First-principles data

crystal, case, theory, remark, "ε(+2/+1) − E_VBM, 4H-SiC [eV]", energy of the 4H-SiC CBM above the +2/+1 transition level [eV], thermodynamic transition level ε(+2/+1) relative to the valence band maximum of amorphous SiO2 [eV], "Ec − E(+2/+1), amorphous SiO2 [eV]"
interface-adjacent O vacancy in the SiO2/4H-SiC(1-100) heterostructure, "within a-SiO2, 5.5 Å beyond interface 2, first shell of 2 Si", HSE06 hybrid DFT, one site in one model; a metastable level; this method missed its lab check, 1.11, 2.03, 3.46, 4.01